DFT results

## 4H-silicon carbide (No. 186), (Mg_Si–C_Si) defect complex, 4H polytype, charge 0, spin 1, on the hexagonal site of Si and the quasi-cubic site of Si, about C1 symmetry, nucleus: Si with 4 C at 1.85 to 1.88 Å, 1.85 Å from the atom with the most spin
HSE06 results
remark: the ground state is unsure; the isotropic part lacks core polarization
principal ²⁹Si hyperfine value (smallest in size): 27.7 MHz
principal ²⁹Si hyperfine value (middle in size): 28.4 MHz
principal ²⁹Si hyperfine value (largest in size): 29.7 MHz

## silicon, (Te_Si–Sn_Si) defect complex, charge +1, spin 1/2, about C3v symmetry, nucleus: Si with 4 Si at 2.35 to 2.36 Å, 5.74 Å from the atom with the most spin, mean of 3 alike
HSE06 results
remark: probably depends on the cell's size; the isotropic part lacks core polarization
principal ²⁹Si hyperfine value (smallest in size): -17.8 MHz
principal ²⁹Si hyperfine value (middle in size): -18.0 MHz
principal ²⁹Si hyperfine value (largest in size): -18.6 MHz